At the r2SCAN level, the (0001) RhCo₃ surface [P6₃/mmc, #194] (4.1 Å thick layer) (remark: doubtful) shows a spin polarisation near the Fermi level of -53.64 %.